Simulation summary

full-Heusler NbFe2Ga (Fm-3m) | SCAN | mean atomic volume 13 Å³ per atom
IrNiSn4 (R-3m, no. 166) | DFT-PBEsol | mean atomic volume 21 Å³ per atom
Re2N (P63/mmc, no. 194) | HSEsol | mean atomic volume 11 Å³ per atom
Mg5SSeTe3 (R3m, no. 160) | HISS | mean atomic volume 30 Å³ per atom
V2WMo (Fm-3m, no. 225), at 3 GPa | DFT-r2SCAN | mean atomic volume 14 Å³ per atom
AlSbAs2 (Cm, no. 8) | PET-OMAD-S (machine-learned potential) | mean atomic volume 22 Å³ per atom
ZrAgGa2 (P4/mmm, no. 123) | DFT-r2SCAN | mean atomic volume 18 Å³ per atom
OsPdBi (F-43m, no. 216) | r2SCAN+SOC | mean atomic volume 20 Å³ per atom